Simulation summary

- CaMg5AlGa [C2/c]: DFT (r2SCAN) (remark: doubtful: the cell and its end members may not have kept one structure) E_mix (ref. CaMg5Ga2 and CaMg5Al2, both Immm) 7.358 meV per atom